Simulation summary

zinc-blende gallium monophosphide (F4̄3m), H on the P site, neutral, H relaxed off the site, like an interstitial beside a vacancy, 1e20 defects/cm³ | PBEsol (partly with r2SCAN force constants) + T-matrix and Boltzmann transport (remark: the same calculation in r2SCAN missed its lab check) | average phonon-defect scattering rate at 0.5 THz due to force-constant changes only: 0.043 ns⁻¹ | average phonon-defect scattering rate at 1 THz due to force-constant changes only: 0.92 ns⁻¹ | average phonon-defect scattering rate at 1.5 THz due to force-constant changes only: 9.5 ns⁻¹ | average phonon-defect scattering rate at 2 THz due to force-constant changes only: 100 ns⁻¹ | average phonon-defect scattering rate at 3 THz due to force-constant changes only: 82 ns⁻¹
zinc-blende GeSi (F-43m), Mg on Ge's site, ordered model, neutral, 2 unpaired electrons, 1e20 defects/cm³ | r2SCAN + T-matrix and Boltzmann transport (remark: this method missed its lab check; leaves out scattering by the defect's spin or reorientation; the change in the bonds probably reaches beyond the atoms calculated; rough, as its electronic state depends on the k-points; the real, disordered material conducts heat much less well; sensitive to a small gap between the defect's levels) | average phonon-defect scattering rate at 0.5 THz due to force-constant changes only: 0.055 ns⁻¹ | average phonon-defect scattering rate at 1 THz due to force-constant changes only: 0.98 ns⁻¹ | average phonon-defect scattering rate at 1.5 THz due to force-constant changes only: 7.1 ns⁻¹ | average phonon-defect scattering rate at 2 THz due to force-constant changes only: 120 ns⁻¹ | average phonon-defect scattering rate at 3 THz due to force-constant changes only: 110 ns⁻¹ | average phonon-defect scattering rate at 4 THz due to force-constant changes only: 83 ns⁻¹
beta-gallium sesquioxide (C2/m), Cr on the Ga site, octahedral Ga site, neutral, 3 unpaired electrons, 1e20 defects/cm³ | r2SCAN + T-matrix and Boltzmann transport (remark: this method missed its lab check; leaves out scattering by the defect's spin or reorientation; the longest shear waves are probably too slow) | average phonon-defect scattering rate at 1 THz due to force-constant changes only: 0.026 ns⁻¹
3C-carborundum, Ga on the Si site, charge -1, no free-carrier scattering, 1e20 defects/cm³ | PBEsol (partly with r2SCAN force constants) + T-matrix and Boltzmann transport (remark: the same calculation in r2SCAN missed its lab check on dopants that give free carriers; the defect's scattering is probably a little low) | average phonon-defect scattering rate at 2 THz due to force-constant changes only: 0.010 ns⁻¹ | average phonon-defect scattering rate at 3 THz due to force-constant changes only: 0.053 ns⁻¹ | average phonon-defect scattering rate at 4 THz due to force-constant changes only: 0.23 ns⁻¹ | average phonon-defect scattering rate at 6 THz due to force-constant changes only: 3.3 ns⁻¹ | average phonon-defect scattering rate at 8 THz due to force-constant changes only: 29 ns⁻¹ | average phonon-defect scattering rate at 12 THz due to force-constant changes only: 25 ns⁻¹
c-boron monoarsenide, Cr on the B site, charge +1, 2 unpaired electrons, no free-carrier scattering, 1e20 defects/cm³ | HSE06 (partly with r2SCAN force constants) + T-matrix and Boltzmann transport (remark: the same calculation in r2SCAN missed its lab check on dopants that give free carriers; leaves out scattering by the defect's spin or reorientation; from a small supercell, whose images affect the defect strongly) | average phonon-defect scattering rate at 1.5 THz due to force-constant changes only: 1.1 ns⁻¹ | average phonon-defect scattering rate at 2 THz due to force-constant changes only: 4.6 ns⁻¹ | average phonon-defect scattering rate at 3 THz due to force-constant changes only: 220 ns⁻¹ | average phonon-defect scattering rate at 4 THz due to force-constant changes only: 110 ns⁻¹ | average phonon-defect scattering rate at 6 THz due to force-constant changes only: 78 ns⁻¹ | average phonon-defect scattering rate at 8 THz due to force-constant changes only: 60 ns⁻¹
c-boron monophosphide, Zr on the B site, charge +1, Zr relaxed off the site, no free-carrier scattering, 1e20 defects/cm³ | PBEsol (partly with r2SCAN force constants) + T-matrix and Boltzmann transport (remark: the same calculation in r2SCAN missed its lab check on dopants that give free carriers; from a small supercell, whose images affect the defect strongly) | average phonon-defect scattering rate at 1.5 THz due to force-constant changes only: 0.17 ns⁻¹ | average phonon-defect scattering rate at 2 THz due to force-constant changes only: 0.56 ns⁻¹ | average phonon-defect scattering rate at 3 THz due to force-constant changes only: 3.2 ns⁻¹ | average phonon-defect scattering rate at 4 THz due to force-constant changes only: 13 ns⁻¹ | average phonon-defect scattering rate at 6 THz due to force-constant changes only: 180 ns⁻¹ | average phonon-defect scattering rate at 8 THz due to force-constant changes only: 150 ns⁻¹
IGZO (R3m), W on the In site, ordered model, charge +3, no free-carrier scattering, 1e20 defects/cm³ | PBEsol (partly with r2SCAN force constants) + T-matrix and Boltzmann transport (remark: the same calculation in r2SCAN missed its lab check on dopants that give free carriers; the defect's scattering is probably a little low; the change in the bonds probably reaches beyond the atoms calculated; the real, disordered material conducts heat much less well) | average phonon-defect scattering rate at 0.5 THz due to force-constant changes only: 0.16 ns⁻¹ | average phonon-defect scattering rate at 1 THz due to force-constant changes only: 2.4 ns⁻¹ | average phonon-defect scattering rate at 1.5 THz due to force-constant changes only: 59 ns⁻¹ | average phonon-defect scattering rate at 2 THz due to force-constant changes only: 180 ns⁻¹ | average phonon-defect scattering rate at 3 THz due to force-constant changes only: 97 ns⁻¹ | average phonon-defect scattering rate at 4 THz due to force-constant changes only: 120 ns⁻¹
wurtzite AlN (P63mc), Ti on Al's site, neutral, 1 unpaired electron, 1e20 defects/cm³ | PBEsol (partly with r2SCAN force constants) + T-matrix and Boltzmann transport (remark: the same calculation in r2SCAN missed its lab check; leaves out scattering by the defect's spin or reorientation; the force constants are rough; sensitive to a small gap between the defect's levels) | average phonon-defect scattering rate at 2 THz due to force-constant changes only: 0.94 ns⁻¹ | average phonon-defect scattering rate at 3 THz due to force-constant changes only: 8.5 ns⁻¹ | average phonon-defect scattering rate at 4 THz due to force-constant changes only: 120 ns⁻¹ | average phonon-defect scattering rate at 6 THz due to force-constant changes only: 99 ns⁻¹ | average phonon-defect scattering rate at 8 THz due to force-constant changes only: 64 ns⁻¹ | average phonon-defect scattering rate at 12 THz due to force-constant changes only: 46 ns⁻¹
zinc-blende gallium(III) antimonide (F4̄3m), Si on the Sb site, charge -1, no free-carrier scattering, 1e20 defects/cm³ | HSE06 (partly with r2SCAN force constants) + T-matrix and Boltzmann transport (remark: the same calculation in r2SCAN missed its lab check on dopants that give free carriers; the defect's scattering is probably a little low) | average phonon-defect scattering rate at 0.5 THz due to force-constant changes only: 0.0013 ns⁻¹ | average phonon-defect scattering rate at 1 THz due to force-constant changes only: 0.052 ns⁻¹ | average phonon-defect scattering rate at 1.5 THz due to force-constant changes only: 1.9 ns⁻¹ | average phonon-defect scattering rate at 2 THz due to force-constant changes only: 8.8 ns⁻¹ | average phonon-defect scattering rate at 3 THz due to force-constant changes only: 0.96 ns⁻¹
monoclinic hafnium(IV) oxide, H interstitial, charge +1, no free-carrier scattering, 1e20 defects/cm³ | HSE06 (partly with r2SCAN force constants) + T-matrix and Boltzmann transport (remark: the same calculation in r2SCAN missed its lab check on dopants that give free carriers; the defect's scattering is probably a little low; the host's anharmonic force constants fit less well than usual) | average phonon-defect scattering rate at 1.5 THz due to force-constant changes only: 0.40 ns⁻¹ | average phonon-defect scattering rate at 2 THz due to force-constant changes only: 1.4 ns⁻¹ | average phonon-defect scattering rate at 3 THz due to force-constant changes only: 9.9 ns⁻¹ | average phonon-defect scattering rate at 4 THz due to force-constant changes only: 23 ns⁻¹ | average phonon-defect scattering rate at 6 THz due to force-constant changes only: 41 ns⁻¹ | average phonon-defect scattering rate at 8 THz due to force-constant changes only: 50 ns⁻¹
cubic diamond (carbon), O interstitial, neutral, 1e20 defects/cm³ | HSE06 (partly with r2SCAN force constants) + T-matrix and Boltzmann transport (remark: the same calculation in r2SCAN missed its lab check; from a small supercell, whose images affect the defect strongly) | average phonon-defect scattering rate at 4 THz due to force-constant changes only: 0.069 ns⁻¹ | average phonon-defect scattering rate at 6 THz due to force-constant changes only: 0.56 ns⁻¹ | average phonon-defect scattering rate at 8 THz due to force-constant changes only: 5.0 ns⁻¹ | average phonon-defect scattering rate at 12 THz due to force-constant changes only: 75 ns⁻¹ | average phonon-defect scattering rate at 16 THz due to force-constant changes only: 56 ns⁻¹ | average phonon-defect scattering rate at 24 THz due to force-constant changes only: 76 ns⁻¹
wurtzite beryllium monoxide (P6₃mc), Ga on the Be site, charge +1, no free-carrier scattering, 1e20 defects/cm³ | PBEsol (partly with r2SCAN force constants) + T-matrix and Boltzmann transport (remark: the same calculation in r2SCAN missed its lab check on dopants that give free carriers; the defect's scattering is probably a little low) | average phonon-defect scattering rate at 3 THz due to force-constant changes only: 0.22 ns⁻¹ | average phonon-defect scattering rate at 4 THz due to force-constant changes only: 0.81 ns⁻¹ | average phonon-defect scattering rate at 6 THz due to force-constant changes only: 5.9 ns⁻¹ | average phonon-defect scattering rate at 8 THz due to force-constant changes only: 37 ns⁻¹ | average phonon-defect scattering rate at 12 THz due to force-constant changes only: 46 ns⁻¹ | average phonon-defect scattering rate at 16 THz due to force-constant changes only: 30 ns⁻¹